| Compound | Symmetry | Method | Remark | Enthalpy of mixing ΔH_mix from the C2/m end members SrMg₄S₅ and SrMg₄O₅ [meV atom⁻¹] |
|---|---|---|---|---|
| Mg₄O₃S₂Sr | Cm | PBEsol | doubtful: the cell and its end members may not have kept one structure | 107.9 |